crystal; space group; case; theory; remark; result
Hg2SiGeN4; P3m1; 1 + 1 superlattice; PBEsol; -; "density 8.925 g/cm3; average nearest-neighbor distance ⟨d_NN⟩ 1.897 Å; lattice parameter a 3.181 Å; cell length c 11.85 Å; mean nearest-neighbour distance of Si 1.637 Å"
BaSnAsI; Pmm2; -; PW91; doubtful: it includes the strain energy of another functional's geometry; E_f -0.7 eV/atom
Ga6As4BiSb; P-4m2; 1 + 1 superlattice; PBEsol; -; E_f -0.2 eV/atom
ordered AlSb0.5As0.5; P-4m2; 1 + 1 superlattice; LDA; -; E_f -0.3 eV/atom
Hf4CN; I-4m2; -; LDA; -; V/N 15 Å^3/atom
BaSrMo2O6; P4/mmm; -; PBE; doubtful: it includes the strain energy of another functional's geometry; E_f -2.4 eV/atom
SnS2 (stannic sulfide); -; two-dimensional crystal, two layers, parallel, S over a deeper S; HSE06@PBE; -; VBM depth below vacuum 7.3 eV
CsSnClIBr; Pmmm; 2 + 2 superlattice; PBEsol; -; "density 4.269 g/cm3; average nearest-neighbor distance ⟨d_NN⟩ 3.101 Å; lattice parameter a 4.388 Å; lattice constant b 8.032 Å; cell length c 21.80 Å; mean bond length at the I site for 2-fold coordination 3.120 Å"
SbBiSeTe2; -; two-dimensional crystal; r2SCAN+rVV10; -; E_f -0.2 eV/atom
In4P2SbAs; P-4m2; 1 + 1 superlattice; r2SCAN; -; calculated electronic band gap 0.2 eV
KLaTi2O6; Pmm2; -; PBE; doubtful; electron band mass 0.63 m0
MoSTe; -; two-dimensional crystal, two layers, parallel, S over Te; optB88-vdW; doubtful; WF 3.6 eV